compound; theory; Bader charge on the adsorbate (net) [e]; work-function difference between the surface with and without the adsorbate, one adsorbate per 1.16 nm² [eV]; harmonic ν_max of the adsorbate [cm^-1]
CHCHCHCHCHCH/Rh(100); rev-vdW-DF2; -0.50; -0.72; 2999